rev-vdW-DF2 run on As2S3 in P-1, #2, +0.5% uniaxial strain along [010] finished: electron band mass = 0.62 m0
r2SCAN run on ZnN6 in C2, #5 (remark: doubtful) finished: electron band mass = 1.38 m0
r2SCAN+rVV10 run on CSe2 in Pa-3, #205 finished: electron band mass = 1.74 m0
LDA run on N-Nb2O5 in C2/m, #12, +3% biaxial strain in the (100) plane finished: electron band mass = 0.61 m0; vs experiment: unstrained Nb2O5 (phase not stated): electron mass = 3 m_e (density-of-states)
rev-vdW-DF2 run on ordered GaTe0.25Se0.75 in P63mc, #186, +1.5% uniaxial strain along [1-100] (remark: doubtful: the gap is so narrow that the bands may be inverted) finished: electron band mass = 0.06 m0
r2SCAN run on Sc2Se2Te in Immm, #71, +0.5% biaxial strain in the (001) plane finished: electron band mass = 0.60 m0
GLLB-SC run on ordered K0.5Li0.5NbS3 in R3, #146, +3% biaxial strain in the (10-10) plane (remark: doubtful) finished: electron band mass = 1.34 m0
PBEsol run on AlB6Sb7 in R3, #146 finished: electron band mass = 0.30 m0